Simulation summary

amorphous SiO2 with 4.1 OH groups/nm², C atom (in a molecule with no bond to the surface; bonded to 2 H and 2 C; 0.4 Å below the adsorbate-free surface's top heavy atom) of intact adsorbed BuSH, coverage = 0.69/nm2 / r2SCAN ΔSCF on r2SCAN+rVV10 geometries (remark: not checked against measurements; one small patch, and a learned potential made the glass; the surface is metastable, as it has a lower form) / core-level C 1s binding-energy shift (relative to C bonded to 2 H and 2 C in gaseous BuSH, 1.52 and 1.53 Å from its heavy neighbours) -0.29 eV / initial-state part of the C 1s shift (relative to C bonded to 2 H and 2 C in gaseous BuSH, 1.52 and 1.53 Å from its heavy neighbours) 0.47 eV / final-state (screening) part of the C 1s shift (relative to C bonded to 2 H and 2 C in gaseous BuSH, 1.52 and 1.53 Å from its heavy neighbours) -0.76 eV